Calculated properties

4H-carborundum, iodine-on-carbon substitution, 4H, hexagonal C site, charge state +3; r²SCAN; on-site IFC of I (softest axis) 20.4 eV/Å²; I self-force constant in the principal direction of intermediate stiffness 20.7 eV/Å²; on-site force constant of I along the stiffest direction 20.7 eV/Å²